DFT results

Calculations on La2ZnCoO6 (space group R-3) with r2SCAN+U yield a square root of the c-axis mean-square displacement (MSD) of O at 298 K of 0.100 Å and an rms thermal displacement of O atoms normal to the c axis at 298 K of 0.089 Å. Calculations on PtS (space group P42/mmc) with HSE06 + spin-orbit coupling yield an undoped conductivity σ divided by scattering time τ at 900 K of 0.0012 ×10¹⁸ per Ω m s. With DFT (r2SCAN), we obtain for AlB2-type BaGa2 (space group P6/mmm) a superconducting gap parameter Δ of 0.12 meV, a relative spread of the superconducting gap of 49 %, a London penetration length of 83 nm, a SC coherence length (ξ) of 450 nm, a γ (with electron-phonon mass enhancement) of 6.5 mJ/(K² mol of formula units) and an electronic density of states N(E_F) for both spin directions of 0.62 per eV per atom. Calculations on Ag2CuVTe4 (space group P-42m) with r2SCAN and r2SCAN+rVV10 yield a maximum polar-mode LO frequency ω_LO of 277 cm-1. With DFT (r2SCAN), we obtain for SrZn2Ti2O7 (space group Imm2) (evaluated at temperature T = 600 K) a cubic-to-harmonic force ratio in percent at classical thermal displacements of 23, a four-phonon share of heat-carrying phonon scattering in per cent of 16 and a percentage contribution of tunneling to thermal conductivity of 26. With DFT (r2SCAN), we obtain for double perovskite Ba2CaIrO6 (evaluated at temperature T = 300 K) a wavenumber below which vibrational modes carry 50% of the heat current of 74 cm-1 and a wavenumber below which vibrational modes carry 90% of the heat current of 161 cm-1. Calculations on BaSeS2 (space group P-421m) (at 300 K) with r2SCAN+rVV10 yield a phonon thermal conductivity of 2.2 W/m-K, a κ_L (isotopically pure) of 2.2 W/m-K, a lattice thermal conductivity κ_L for 100 nm grains of 1.4 W/m-K, a thermal diffusivity of the lattice of 1.4 mm²/s, a volumetric specific heat at constant volume of 1.52 MJ/(m³ K) and an anharmonic linewidth/frequency (heat-capacity-weighted, %) of 2.6. Calculations on NiGaO3 (space group P-1) with r2SCAN+U (remark: without LO-TO splitting) yield a maximum zone-center phonon frequency (no LO-TO splitting) of 693 cm-1.